DFT results

DFT (r2SCAN) run on wurtz-stannite Li2CdSiS4 finished: per-axis rms displacement of Li atoms from equilibrium at 298 K = 0.143 Å, per-axis rms displacement of Cd atoms from equilibrium at 298 K = 0.129 Å, per-axis rms displacement of Si atoms from equilibrium at 298 K = 0.097 Å, per-axis rms displacement of S atoms from equilibrium at 298 K = 0.113 Å